Compound, Symmetry, Method, Nearest-neighbour Rh–Si distance [Å], Nearest-neighbour Rh–Ge distance [Å], Nearest-neighbour Ti–Ge distance [Å]
hexagonal Rh₃Ti₃Ge₂Si, P6̄2m, r²SCAN, 2.44, 2.47, 2.68